GGA-PBEsol run on AgAcPH in P4/nmm, +1.2% shear strain between [100] and [001] (remark: without LO-TO splitting) finished: highest phonon wavenumber at q = 0 (without LO–TO splitting) = 913 cm⁻¹
Stillinger-Weber (force field) run on CdHg2Se2Te in Cmc21 finished: mean atomic volume = 29.8 Å³/atom
r2SCAN meta-GGA run on Mg4ZnO5 in I4/mmm, +2.4% biaxial strain in the (001) plane, other dimensions held finished: mean nearest-neighbour (NN) spacing = 2.099 Å, shortest O–neighbor distance in the first coordination shell = 2.091 Å, longest center-to-vertex distance in the O coordination polyhedron = 2.158 Å
B3PW91 run on AsBiMg2Sr in P3m1 finished: calculated E_gap = 1.50 eV